Calculated properties

| crystal | symmetry | case | method | calculated E_gap [eV] |
|---|---|---|---|---|
| orthorhombic IrPdSi2 | Pmc2_1 | (010) face, 12.1 Å film | optB88-vdW | 0.00 |